ScRhAs (space group P31m, trigonal), P incorporated on the As sublattice (P_{As}) (next to 6 Rh and 3 Sc), substitution level 1/9 by SevenNet-l3i5 (machine-learned potential) -> substitution energy -0.86 eV
WRh2Co (space group Ama2, orthorhombic) by HSE06 -> calculated band gap 0.00 eV
Ba2CuWO6 (space group I4/mmm, tetragonal), neutral interstitial F atom (F_{i}), 30-atom supercell by PBEsol+U -> net spin moment of the cell 2 μB, largest spin moment on one atom 0.557 μB
Hf2CSb (space group R-3m, rhombohedral), Si incorporated on the Sb sublattice (Si_{Sb}), substitution level 1/7 by r2SCAN -> lattice constant a 3.409 Å, lattice constant c 20.68 Å, mean distance from the doped site to its 12 nearest neighbours 3.162 Å, change in volume per atom -1.454 %
FrZnBi (space group P-6m2), (11-20) surface, 9.4 Å film by PBEsol -> electron affinity 2.76 eV
Ti2WGe2 (space group P4/mbm, tetragonal), neutral interstitial N atom (N_{i}), 30-atom supercell by r2SCAN-L -> density of states within about 0.4 eV of the Fermi level 0.534 states/eV per atom
Pt13Ag3 (space group P-6m2, hexagonal), neutral Ag monovacancy (V_{Ag}) (site 1 of 2), 48-atom supercell, Pt-rich conditions by r2SCAN -> formation energy 1.06 eV
La2Pd4AuAl3 (space group P-4m2, tetragonal), neutral antisite Al on the La sublattice (Al_{La}), 40-atom supercell by MS-B86bl -> density of states within about 0.4 eV of the Fermi level 0.565 states/eV per atom
C15 GdIr2, Hf incorporated on the Gd sublattice (Hf_{Gd}), substitution level 1/8 by PBEsol -> lattice constant a 7.491 Å, mean distance from the doped site to its 16 nearest neighbours 3.103 Å, change in volume per atom -0.893 %
MgLaAu2Zn2 (space group P-3m1), (10-10) surface, 11.6 Å film by r2SCAN -> density of states within about 0.2 eV of the Fermi level 0.614 states/eV per atom
Hg3S2Se (space group Cc, monoclinic), Sb incorporated on the Hg sublattice (Sb_{Hg}) (site 1 of 3), substitution level 1/18 by r2SCAN -> lattice constant a 7.333 Å, lattice constant b 12.83 Å, lattice constant c 7.478 Å, mean distance from the doped site to its 4 nearest neighbours 2.678 Å, change in volume per atom 1.300 %
monoclinic Cu2SiS3, In incorporated on the Si sublattice (In_{Si}), substitution level 1/6 by r2SCAN+rVV10 -> substitution energy 0.32 eV
Te6AsP7 (space group Pm, monoclinic) by HSE06+D3(BJ) -> density of states within about 0.4 eV of the Fermi level 0.164 states/eV per atom
Pd2Ni2Zn3 (space group R-3m, rhombohedral) by PBEsol -> lowest optical phonon at the zone centre (negative if imaginary) 93.65 cm⁻¹
CdSnSeTe (space group R3m) by rev-vdW-DF2 -> lattice constant a 4.377 Å, lattice constant c 24.28 Å
SrSbS2I(110) slab (space group P21/m, monoclinic), 8.4 Å thick film by r2SCAN (remark: doubtful: the cells may differ in a second way, such as a distortion that only some of them made, so their differences needn't come from the stated change) -> surface energy 0.14 J/m2